Simulation summary

InGaZnO4 (amorphous), O atom (bonded to 2 Ga and 1 Zn at 1.81 to 1.94 Å), defect-free, quenched sample 7 by r2SCAN with semicore states (remark: such values missed their lab check; a learned potential made the glass) => quadrupole coupling C_Q of ¹⁷O 4.69 MHz
amorphous 1:2:1 indium-gallium-zinc oxide, O atom (bonded to 2 Ga and 2 Zn; 2.49 Å from the defect) at an O vacancy holding one H (charge -1; as H on metal; the missing O was bonded to 1 In, 1 Ga and 1 Zn; nearest metals Ga at 1.7 Å, In at 2.1 Å, Zn at 2.5 Å, Ga at 2.9 Å and Ga at 3.1 Å) by DFT-r2SCAN (remark: such values missed their lab check; a learned potential made the glass; it may ionize in a larger cell; metals trap two of the electrons, and in HSE06 such forms are almost never as stable as charge +1) => quadrupole coupling C_Q of ¹⁷O -2.63 MHz, field-gradient asymmetry η 0.50
amorphous In-Ga oxide (In:Ga = 1:5), O atom (bonded to 1 In and 2 Ga at 1.86 to 2.05 Å), defect-free, quenched sample 1 by r2SCAN with semicore states (remark: such values missed their lab check; a learned potential made the glass) => quadrupole coupling C_Q of ¹⁷O 5.58 MHz
amorphous In-Ga oxide (In:Ga = 3:1), O atom (bonded to 2 In and 1 Ga; 2.61 Å from the defect) at an O vacancy (charge +2; the missing O was bonded to 2 In and 2 Ga; nearest metals In at 2.2 Å, Ga at 2.4 Å, In at 2.5 Å, Ga at 2.6 Å and Ga at 3.4 Å) by HSE06 on r2SCAN geometries (remark: such values missed their lab check; a learned potential made the glass; includes a lasting rearrangement of the glass) => quadrupole coupling C_Q of ¹⁷O 4.28 MHz
amorphous 4:2:3 indium-gallium-zinc oxide, O atom (bonded to 4 In; 2.70 Å from the defect) at an O vacancy holding one H (charge +1; as H on metal; the missing O was bonded to 3 In and 1 Zn; nearest metals In at 2.1 Å, In at 2.3 Å, Zn at 2.4 Å, In at 2.7 Å and Zn at 3.1 Å) by DFT-r2SCAN (remark: such values missed their lab check; a learned potential made the glass) => quadrupole coupling C_Q of ¹⁷O -3.85 MHz, field-gradient asymmetry η 0.34
amorphous In-Ga-Zn oxide (In:Ga:Zn = 1:1:2), O atom (bonded to 1 In, 1 Ga and 2 Zn at 1.89 to 2.29 Å), defect-free, quenched sample 1 by LAK on r2SCAN geometries (remark: such values missed their lab check; a learned potential made the glass) => quadrupole coupling C_Q of ¹⁷O 4.16 MHz